## Y-Ru-Ga compound YRuGa₅ (P4/mmm)
r2SCAN results
N(E_F): 0.31 per eV per atom